Simulation summary

PBE0 gives BiSbBr6 (C2) (remark: doubtful: it includes the strain energy of another functional's geometry) an energy of mixing from BiBr3 and SbBr3 in the C2/m structure of 0.252 meV/atom.